{"formula": "HF + Si3O3 ring reaction (H-terminated ring, H2Si site)", "xc": "ωB97M-V (PySCF)", "ΔEr [eV]": -0.566}
{"formula": "HF + Si3O3 ring reaction (F-terminated ring, F2Si site)", "xc": "CCSD(T) (PySCF, jul-cc-pV(D+d)Z)", "ΔEr [eV]": -0.488}
{"formula": "F(H3SiO)2Si-OCF fragmentation with release of CO", "xc": "ωB97M-V (Psi4, def2-TZVPD)", "ΔEr [eV]": -2.244}
{"formula": "F3Si-OCF3 fragmentation with release of COF2", "xc": "CCSD(T) (PySCF, jul-cc-pV(D+d)Z)", "ΔEr [eV]": -0.200}